trigonal Fe$_2$Al intermetallic in P$\bar{3}$m1 / r2SCAN / volume: 12.3 Å³/atom
Sr2AlWO6 in Fm-3m / r²SCAN+rVV10 / volume: 11.5 Å³/atom
tetragonal nickel vanadium oxide Ni$_4$VO$_5$ in I4/m, temperature: 300 / Boltzmann equation in the hybrid HSE06 (remark: without scattering by spins) / mean lattice thermal conductivity in HSE06 at 300 K: 21.0 W/(m K) / lattice thermal conductivity in its worst direction at 300 K by the Boltzmann equation in HSE06: 20.99 W/(m K) / ratio of the best direction's lattice thermal conductivity to the worst's at 300 K by the Boltzmann equation in HSE06: 1.01
orthorhombic CdGaAsS in Pmn2$_1$ / HSE06 / computed band gap: 1.49 eV
SiO2 in C2/m / HSE06, on the structure from r²SCAN / electronic permittivity in HSE06: 2.28 [lab value: SiO2 (amorphous): electronic permittivity 2.25]
(111)-oriented pyrochlore Tl$_2$Ru$_2$O$_7$ surface / r2SCAN / surface energy: 1.01 J/m2
rhombohedral CuGeAsSe in R3m / r²SCAN, from the optical spectrum / plasma energy of the free electrons: 1.51 eV
trigonal lanthanum magnesium tungsten oxide La$_4$MgW$_8$O$_{27}$ in P$\bar{3}$c1 / r²SCANh / computed band gap: 0.00 eV
orthorhombic IST in Immm / r²SCAN+rVV10 / bulk modulus: 54 GPa
monoclinic barium lanthanum oxide BaLa$_4$O$_6$ in C2/m / r2SCAN / width of the clear window above the lowest plasmon: 0.00 eV / width of the hyperbolic range of photon energy: 1.13 eV / chroma C*: 38 / lightness L*: 50 / redness a*: 13 / yellowness b*: 36
orthorhombic Ga$_3$AsP$_3$H$_3$ in Cmc2$_1$ / HSEsol / formation energy: -0.26 eV/atom
GaSeCl in P3m1 / HSE06+D3 / computed band gap with spin-orbit coupling: 3.22 eV / energy above competing phases: 10 meV/atom
monoclinic lanthanum vanadium oxide La$_5$V$_2$O$_{12}$ in C2 / r²SCAN+DMFT at 600 K with no U on the anions, paramagnetic, at long wavelengths / long-wave refractive index by DMFT: 2.22
rhombohedral ZrNb$_7$ intermetallic in R$\bar{3}$m / r2SCAN / formation energy: 0.05 eV/atom
(210)-oriented orthorhombic potassium indium selenide K$_5$InSe$_4$ surface in Pbca / r²SCAN+rVV10 / surface energy: 0.33 J/m2
Sr3Ti2TaO9 in P-3c1, double counting: following, bands: r2scan, kelvin: 600, wavelength: 5000 / r²SCAN+DMFT at 600 K with no U on the anions / paramagnet's gap in DMFT's optics: 0.0 eV / reflectance at 5000 nm by DMFT: 93 % / absorption coefficient at 5000 nm by DMFT: 25.5 per μm / weight of the conductivity under 0.5 eV by DMFT, as a share of the bands': 86 % / solar absorptance of a flat surface by DMFT: 77 % / daylight transmittance of a metal's 10 nm film by DMFT: 94 %
hexagonal chromium dinitride in P6$_3$/mmc / Boltzmann equation in r²SCAN / ratio of the best direction's lattice thermal conductivity to the worst's at 300 K by the Boltzmann equation in r2SCAN: 1.23 / lattice thermal conductivity in its worst direction at 300 K by the Boltzmann equation in r2SCAN: 165.84 W/(m K) / mean width of the phonons, as a share of their frequency, in r2SCAN at 300 K: 0.2 % / mean lattice thermal conductivity at 300 K by the Boltzmann equation in r2SCAN: 178.56 W/(m K)
ReOs2Al3Ge2 in P4mm / r2SCAN / volume: 13.9 Å³/atom
Bi2ZrTiO7 in P41 / r²SCANh (remark: without LO-TO splitting) / highest zone-center phonon: 836 cm-1
(100)-oriented cubic rubidium tin oxide Rb$_2$Sn$_2$O$_3$ surface in I2$_1$3 / r2SCAN / surface energy: 0.47 J/m2
orthorhombic Ni$_2$RhIr$_2$ intermetallic in Cmcm / r²SCAN+rVV10 / density: 16.01 g/cm³ / energy above competing phases: 23 meV/atom / cohesive energy: 6.16 eV/atom / states at Fermi level: 1.01 per eV per atom
MgNiRhAl5 in P31m / r2SCAN / formation energy: -0.51 eV/atom
Li15Mg9Pd11AgSn12 in P3m1, wavelength: 633, thickness: 10 / PBEsol, for the best-conducting or the mean polarisation / energy of the lowest plasmon for the best-conducting or the mean polarisation: 1.97 eV
rhombohedral Be$_2$Fe$_2$GeSiO$_8$ in R3 / r²SCAN+U (remark: the magnetic order is undecided) / magnetic moment: 0.00 μB/atom